Calculated properties

- β-Si3N4(0001) slab terminated by 6.0 NH2 and 6.0 NH per square nanometer of surface, surface N atom (bonded to 2 H and Si, and to Zr of the adsorbate; donating an H bond to N; level with the adsorbate-free surface's top heavy atom; one of 3 alike) beside the adsorbed product of the step N-H* + ZrCl4 → N-ZrCl3* + HCl, surface coverage 0.67 nm⁻²: r2SCAN on r2SCAN+rVV10 geometries (remark: the product may have lower forms) Bader effective charge of nitrogen in the ground state -1.66 e, q_Bader(N) with the core hole (hole charge included) -1.47 e, initial-state ΔBE(N 1s) range across like atoms (max − min) 0.28 eV